La2Cu2O5 [C2/c], neutral O vacancy (V_O), 8f (0.17, 0.28, 0.96), under oxygen-rich growth conditions by r2SCAN → formation energy E_f 2.05 eV
In2SeS2 [I4_1md], neutral In vacancy (V_In), indium-rich environment by r2SCAN+rVV10 → formation energy E_f 3.80 eV
Rh8Zn5B4 [Cmmm], neutral Zn vacancy (V_Zn), Wyckoff position 4h (0.15, 0, 0.5), in the Zn-rich limit by r2SCAN → formation energy E_f 1.44 eV
chalcopyrite AgAlSe2 [I-42d], neutral Se vacancy, Se-rich by r2SCAN → formation energy E_f 2.94 eV
NiPS3 [C2/m], neutral P vacancy, P-rich by r2SCAN+rVV10 → formation energy E_f 2.37 eV
Zr2Co21B6 [Fm-3m], neutral Zr vacancy (V_Zr), zirconium-rich environment by r2SCAN → formation energy E_f 2.96 eV
La5Ni2Al3 [Cmcm], neutral Al vacancy (V_Al), Al-rich chemical potential, lattice site 4c, frac. coords. [0, 0.62, 0.25] by r2SCAN → formation energy E_f 2.20 eV
Ca3La3(BO3)5 [P63mc], neutral B vacancy, site 2a at 0 0 0.49, B-rich by r2SCAN → formation energy E_f 8.56 eV
Ti3TaN4 [Pm-3m], neutral N vacancy (V_N), 3d site (0.5, 0, 0), under N-rich conditions by r2SCAN → formation energy E_f 2.65 eV
columbite calcium metaniobate, neutral Ca vacancy (V_Ca), calcium-rich environment by r2SCAN → formation energy E_f 11.15 eV
SrGa2As2 [P2/m], neutral Sr vacancy (V_Sr), 1g site at (0.5, 0, 0.5), under Sr-rich conditions by r2SCAN → formation energy E_f 2.98 eV
Mn2CoSn [Imm2], neutral Mn vacancy, site 2b at 0 0.5 0.25, Mn-rich by r2SCAN → formation energy E_f 0.47 eV